Calculated properties

DFT (r2SCAN) run on tetragonal Co₂LaB₂ [I4/mmm, #139] finished: minimum over directions of the phonon-limited resistivity ρ at 300 K (r2SCAN, with SOC correction if any) = 18.78 micro-ohm cm
DFT (r2SCAN) run on C54-TiSi₂ finished: minimum over directions of the phonon-limited resistivity ρ at 300 K (r2SCAN, with SOC correction if any) = 10.32 micro-ohm cm